{"compound": "rock-salt zirconium carbide (001) surface", "space_group": "Fm-3m, cubic", "system": "4.7 Å thick film", "expt.": "ZrC (Fm-3m): mean surface energy 0.9 J/m²", "method": "rVV10", "remark": "doubtful: it includes the strain energy of another functional's geometry", "surface energy [J/m2]": 1.86}
{"compound": "Na5Cl3I2 (100) surface", "space_group": "C2/m, monoclinic", "system": "18.4 Å thick film", "method": "DFT (PBE)", "surface energy [J/m2]": 0.22}